Calculated properties

Calculations on an O atom (bonded to 3 In at 2.08 to 2.14 Å) in amorphous In2O3 (defect-free, quenched sample 2) with HSE06 on r²SCAN geometries (remark: such values missed their lab check; a learned potential made the glass) yield a ¹⁷O quadrupolar coupling constant C_Q of 5.82 MHz.
With r²SCAN with semicore states, we obtain for an O atom (bonded to 2 In, 1 Ga and 1 Zn at 1.92 to 2.28 Å) in amorphous mixed oxide of indium, gallium and zinc in the atomic proportions 4:1:1 (undefected host, quenched structure no. 2) (remark: such values missed their lab check; a learned potential made the glass) a ¹⁷O quadrupolar coupling constant C_Q of 2.77 MHz.
Calculations on an O atom (bonded to 1 In, 1 Ga and 1 Zn; 3.82 Å from the defect) at interstitial H (charge +1; as a hydroxyl; nearest metals Zn at 2.4 Å, In at 2.5 Å, In at 2.7 Å, In at 2.7 Å and Zn at 3.6 Å) in low-density amorphous structure of InGaZnO4 at 5.24 grams per cubic centimetre with LAK on r²SCAN geometries (remark: such values missed their lab check; a learned potential made the glass) yield a ¹⁷O quadrupolar coupling constant C_Q of 3.68 MHz.
Calculations on an O atom (bonded to 2 In, 1 Ga and 1 Zn; 3.46 Å from the defect) at interstitial H (charge +1; as a hydroxyl; nearest metals Ga at 2.4 Å, In at 2.5 Å, Ga at 2.5 Å, Zn at 2.6 Å and Ga at 2.9 Å) in amorphous mixed oxide of indium, gallium and zinc in the atomic proportions 2:2:1 with HSE06 on r²SCAN geometries (remark: such values missed their lab check; a learned potential made the glass) yield a ¹⁷O quadrupolar coupling constant C_Q of 1.70 MHz.